TeAsCl (P63mc); PET-MAD-S 1.6+D3(BJ) (machine-learned potential); shear modulus (Hill average) 18.71 GPa; Young's modulus (Hill average) 46.23 GPa; elastic constant C11 65.81 GPa; elastic constant C12 23.00 GPa; elastic constant C13 15.19 GPa; elastic constant C33 36.96 GPa
Cu10InSn (C2/m); LDA; density of states within about 0.4 eV of the Fermi level 0.282 states/eV per atom